DFT results

With r2SCAN on r2SCAN+rVV10 geometries, we obtain for a c-HfO2 (111) slab in vacuum (Fm-3m, 4 cation layers) (bare, held to its symmetry) (remark: not checked against measurements; keeps its phase only while its symmetry is held) a specific surface energy (mean of both faces) of 1.1 J m-2, an energy with respect to the bulk monoclinic (P21/c) phase of 606.1 meV per cation and a magnitude of the vacuum-level offset between the two faces of 0.00 eV. Calculations on a free-standing (111) film of 2 cation layers cut from monoclinic (P21/c) Hf0.5Zr0.5O2 (Hf and Zr in alternate planes, with 4 × (O replaced by 2 F) on each face per 49 Å² cell) with LDA on r2SCAN+rVV10 geometries (remark: not checked against measurements; it may have no barrier to the lower form; only metastable) yield a specific surface energy (mean of both faces, relative to the crystal and free HF and H2O at 0 K) of -0.8 J m-2, an energy with respect to the bulk monoclinic (P21/c) phase and isolated HF and H2O molecules at 0 K of -631.9 meV per cation, a ΔE per O → 2 F exchange vs. the bare slab (HF in, H2O out, negative if favorable) of -1.819 eV and a magnitude of the vacuum-level offset between the two faces of 0.03 eV. With r2SCAN on r2SCAN+rVV10 geometries, we obtain for an unsupported (011) nanosheet comprising 7 cationic layers of antipolar Pbca-ZrO2 (indexed on a 10.1 × 5.3 × 5.1 Å cell, bare) (remark: not checked against measurements) a specific surface energy (mean of both faces) of 1.7 J m-2, an energy with respect to the bulk monoclinic (P21/c) phase of 598.6 meV per cation, a relative energy of the parent bulk polymorph, referenced to bulk monoclinic P21/c of 39.8 meV per cation and a magnitude of the vacuum-level offset between the two faces of 0.00 eV.